DFT results

When wolframite-type magnesium molybdate is calculated with DFT-PBEsol, the Hill-averaged shear modulus G_H is 38.42 GPa, the Hill-averaged Young's modulus is 105.4 GPa and the Voigt-Reuss-Hill Poisson ratio ν_VRH is 0.372.

When a neutral silicon antisite on the nickel site (Si(Ni)) in La₂NiCuSi₄ (space group Amm2) (32-atom simulation cell) is calculated with DFT-HSE06, the DOS near E_F (about ±0.4 eV) is 0.225 states/eV per atom.